## B4 Ta3 (space group Immm), yttrium-on-tantalum substitution (Y$_\text{Ta}$) (7-fold site), on 1 of 15 sublattice sites
r2SCAN meta-GGA results
substitutional energy: 1.8 eV

## Tl2Pt2O7 (space group Fd-3m), Cd substituting for Tl, 1 in 8
HSE06 hybrid DFT results
remark: doubtful: it includes the strain energy of another functional's geometry
substitutional energy: 0.5 eV

## Al6C3N2 (space group R-3m), Re substituting for Al (next to 1 N), 1 in 24
r2SCAN meta-GGA results
substitutional energy: 4.2 eV

## Pt2 Si3 (space group P6$_3$/mmc), arsenic-on-silicon substitution (As$_\text{Si}$) (6-fold site), on 1 of 24 sublattice sites
PET-OMAD-S (machine-learned potential) results
substitutional energy: 0.4 eV

## ordered Zr$_{0.5}$Ti$_{0.5}$Te$_2$ (space group P2/m), tin-on-titanium substitution (Sn$_\text{Ti}$), on 1 of 4 sublattice sites
PET-OMAD-S (machine-learned potential) results
remark: doubtful: it includes the strain energy of another functional's geometry
substitutional energy: 2.1 eV

## Bi2 Hf6 V1 (space group P31m), tin-on-bismuth substitution (Sn$_\text{Bi}$), on 1 of 6 sublattice sites
rev-vdW-DF2 results
remark: doubtful: it includes the strain energy of another functional's geometry
substitutional energy: -0.5 eV

## magnesium orthovanadate (space group Cmce), tungsten-on-magnesium substitution (W$_\text{Mg}$) (site 1 of 2), on 1 of 6 sublattice sites
r2SCAN+rVV10 results
substitutional energy: 4.5 eV

## Cr3Ir (space group Pm-3n), Al substituting for Ir, 1 in 8
optPBE-vdW results
substitutional energy: -0.2 eV

## Ge2 Ir1 Ti2 (space group C2/m), zinc-on-germanium substitution (Zn$_\text{Ge}$) (4-fold site), on 1 of 12 sublattice sites
HSE06 hybrid DFT results
substitutional energy: 0.6 eV

## ordered Sn$_{1.5}$Si$_{5.5}$C (space group P3m1), germanium-on-tin substitution (Ge$_\text{Sn}$) (site 1 of 3), on 1 of 9 sublattice sites
PET-OMat-S (machine-learned potential) results
substitutional energy: -0.9 eV

## ZrInTe (space group P4/nmm), I substituting for Te, 1 in 8
r2SCAN+SOC results
substitutional energy: 0.4 eV

## Ag1 Cu1 Sn1 Te4 Zn1 (space group I-4), gallium-on-zinc substitution (Ga$_\text{Zn}$), on 1 of 5 sublattice sites
HSE06 hybrid DFT results
remark: doubtful: it includes the strain energy of another functional's geometry
substitutional energy: 0.6 eV

## Cd1 Cl3 Fr1 (space group P6$_3$/mmc), tellurium-on-chlorine substitution (Te$_\text{Cl}$), on 1 of 18 sublattice sites
HSE06 hybrid DFT results
remark: doubtful: it includes the strain energy of another functional's geometry
substitutional energy: 2.8 eV

## Ag4 Pt1 (space group R-3m), cadmium-on-silver substitution (Cd$_\text{Ag}$) (next to 12 Ag), on 1 of 28 sublattice sites
DFT-LDA results
remark: doubtful: it includes the strain energy of another functional's geometry
substitutional energy: -0.3 eV

## Al1 Ba1 Sn1 Zn2 (space group I4mm), gallium-on-aluminum substitution (Ga$_\text{Al}$), on 1 of 5 sublattice sites
r2SCAN+SOC results
remark: doubtful: it includes the strain energy of another functional's geometry
substitutional energy: -0.3 eV

## D03 trimanganese silicide, iron-on-silicon substitution (Fe$_\text{Si}$), on 1 of 8 sublattice sites
mBEEF results
remark: doubtful: it includes the strain energy of another functional's geometry
substitutional energy: 3.8 eV